{"compound": "zinc-blende GaAs", "space_group": "F-43m, #216", "system": "V_As-Se_As associate, net spin 0 μB at charge +2 and 1 μB at charge +1", "method": "DD-r2SCAN", "remark": "one charge is never the lowest (negative U); the pair isn't bound at some charges; such values missed their lab check", "vertical luminescence energy for conduction-band electron capture, initial defect charge +2 [eV]": 0.28, "vertical valence-band-to-defect transition energy, initial charge +2 [eV]": 1.07}